Calculated properties

formula; system; functional; remark; result
gaseous IrCp(CO)(OH2); name: aqua(carbonyl)(cyclopentadienyl)iridium; G0W0@ωB97X-D3(BJ)//ωB97X-D3(BJ); not checked against measurements; "binding energy of occupied level 13 (counted from the highest, with levels of like energy grouped) 16.7 eV; binding energy of occupied level 14 (counted from the highest, with levels of like energy grouped) 17.6 eV; binding energy of occupied level 15 (counted from the highest, with levels of like energy grouped) 17.9 eV; binding energy of occupied level 16 (counted from the highest, with levels of like energy grouped) 18.0 eV; binding energy of occupied level 17 (counted from the highest, with levels of like energy grouped) 20.3 eV; binding energy of occupied level 18 (counted from the highest, with levels of like energy grouped) 22.6 eV"
gaseous Al(NMe3); name: (trimethylamine)aluminium; G0W0@ωB97X-D3(BJ)//ωB97X-D3(BJ); not checked against measurements; binding energy of occupied level 13 (counted from the highest, with levels of like energy grouped) 29.7 eV
gaseous Ni(MeCp)H; name: hydrido(methylcyclopentadienyl)nickel; G0W0@ωB97X-D3(BJ)//ωB97X-D3(BJ); not checked against measurements; "binding energy of occupied level 13 (counted from the highest, with levels of like energy grouped) 12.7 eV; binding energy of occupied level 14 (counted from the highest, with levels of like energy grouped) 12.7 eV; binding energy of occupied level 15 (counted from the highest, with levels of like energy grouped) 13.1 eV; binding energy of occupied level 16 (counted from the highest, with levels of like energy grouped) 13.1 eV; binding energy of occupied level 17 (counted from the highest, with levels of like energy grouped) 13.7 eV; binding energy of occupied level 18 (counted from the highest, with levels of like energy grouped) 13.7 eV"
gaseous SeMe(NHtBu); name: (tert-butylamido)(methyl)selenium; G0W0@ωB97X-D3(BJ)//ωB97X-D3(BJ); -; binding energy of occupied level 13 (counted from the highest, with levels of like energy grouped) 19.9 eV